DFT results

WC predicts that BaCaLaNbO₆ (Cm, monoclinic) (remark: doubtful: the cell and its end members may not have kept one structure) has an energy of mixing from Ba2LaNbO6 and Ca2LaNbO6 in the C2/m structure of 13.35 meV/atom.